First-principles data

crystal & space group & system & theory & result & lab value \\
\hline
SnO$_{2}$ (tin dioxide) & P3$_{1}$21 & - & MACE-MPA-0 (machine-learned potential) & relative energy E$_{rel}$ (reference: P6222 structure) -47.24 meV/atom & - \\
TiVCN & P3m1 & on the lattice of TiNbCN & PBEsol & nearest-neighbor distance averaged over all atoms 2.171 Å; average nearest-neighbor distance at the 6-coordinate V site 2.160 Å & - \\
α-tungsten trioxide & P4/ncc & - & HSE06@PBE & computed bandgap 2.2 eV & WO3 (P21/c): band gap = 2.7 eV \\
Ir$_{3}$Al$_{4}$ & C2/m & - & PBEsol & ρ$_{calc}$ 9.692 g/cm³; nearest-neighbor distance averaged over all atoms 2.511 Å; lattice parameter a 11.89 Å; lattice parameter b 4.054 Å; c 5.034 Å; cell angle beta (conventional cell) 104.9 deg & - \\